Simulation summary

underdense amorphous InGaZnO4 of density 5.53 g/cm³, In atom (bonded to 5 O at 2.01 to 2.22 Å), defect-free, melt-quenched sample 4 by r2SCAN with semicore states (remark: such values missed their lab check, which had only other elements; a learned potential made the glass; the sign means little, as η is near 1) → ¹¹⁵In NQCC (C_Q) -295 MHz